DFT results

formula  space group  system  method  result  experiment
In₇N₃As₃Sb  Imm2, no. 44  uniaxial [001] strain of -2.4%  r²SCAN  mean atomic volume 22.8 Å³/atom  -
copper zinc silicon sulfide (Cu₂ZnSiS₄)  Pc, no. 7  uniaxial [100] strain of +1%  HSE06  theoretical minimum direct band gap 3.000 eV; strain-induced change in total energy 0.761 meV atom⁻¹; applied uniaxial stress (σ > 0 for tension) 1.338 GPa  unstrained Cu2ZnSiS4 (wurtz-stannite, Pmn21): smallest direct gap 3.48 eV (single crystal, E parallel to c, extrapolated to 0 K, piezoreflectance)